First-principles data

At the r2SCAN+rVV10 level, a polar o-phase (Pca21) Hf0.5Zr0.5O2 (011) film with 8 layers of metal ions and vacuum on both sides (1 O removed per 37 Å² on each side and 2 Cl added for each one removed, polar axis along [001], Hf and Zr on alternating planes, faces identified by the as-cut polarization) (remark: not checked against measurements; the film left that phase as it relaxed, and what it became depends on the search) shows a cation layer 7–8 spacing change vs. bulk (layer 1 at the positive polar face) of -13.4 %.